First-principles data

r²SCAN gives ordered BaMg₀.₅Zn₁.₅Ge₂ (space group P4̄m2) an average Bader charge of Ba of 1.23 e, an average Bader charge of Mg of 1.53 e, an average Bader charge of Zn of 0.05 e and an average Bader charge of Ge of -1.03 e.
r²SCAN+U predicts that CoNa₂GeO₄ (space group Pmn2₁) has an average Bader charge of Na of 0.87 e, an average Bader charge of Co of 1.33 e, an average Bader charge of Ge of 2.41 e and an average Bader charge of O of -1.37 e.
r²SCAN+rVV10 predicts that Pd₃Ta₄S₁₆ (space group C2/m) has an average Bader charge of Pd of 0.48 e, an average Bader charge of Ta of 2.13 e and an average Bader charge of S of -0.62 e.
r²SCAN predicts that BaRb₂P₂O₆ (space group C2/m) has an average Bader charge of Rb of 0.88 e, an average Bader charge of Ba of 1.68 e, an average Bader charge of P of 3.02 e and an average Bader charge of O of -1.58 e.
r²SCAN+U predicts that PuCs₂O₂Cl₄ (space group C2/m) has an average Bader charge of Cs of 0.89 e, an average Bader charge of Pu of 2.61 e, an average Bader charge of O of -0.78 e and an average Bader charge of Cl of -0.71 e.
r²SCAN+U predicts that Tutton's salt Cs₂Fe(SO₄)₂·6H₂O has an average Bader charge of Cs of 0.91 e, an average Bader charge of Fe of 1.56 e, an average Bader charge of H of 0.64 e, an average Bader charge of S of 4.06 e and an average Bader charge of O of -1.37 e.
r²SCAN predicts that UAgLi₂Se₄ (space group P2/m) has an average Bader charge of Li of 0.90 e, an average Bader charge of Ag of 0.42 e, an average Bader charge of U of 1.99 e and an average Bader charge of Se of -1.05 e.
r²SCAN gives PtCuAsS₂ (space group Cmc2₁) an average Bader charge of Cu of 0.57 e, an average Bader charge of Pt of 0.05 e, an average Bader charge of As of 0.54 e and an average Bader charge of S of -0.58 e.
r²SCAN predicts that Zr4RuBi2 (space group I4/mcm) has an average Bader charge of Zr of 1.21 e, an average Bader charge of Ru of -2.16 e and an average Bader charge of Bi of -1.33 e.
r²SCAN predicts that Gd₂SiO₄Te (space group Pbcm) has an average Bader charge of Gd of 2.10 e, an average Bader charge of Si of 3.29 e, an average Bader charge of O of -1.59 e and an average Bader charge of Te of -1.15 e.
r²SCAN predicts that BiIrSc (space group F4̄3m) has an average Bader charge of Sc of 1.62 e, an average Bader charge of Ir of -1.64 e and an average Bader charge of Bi of 0.02 e.
r²SCAN predicts that GaMg₆O₈ (space group Fm3̄m) has an average Bader charge of Mg of 1.75 e, an average Bader charge of Ga of 1.92 e and an average Bader charge of O of -1.55 e.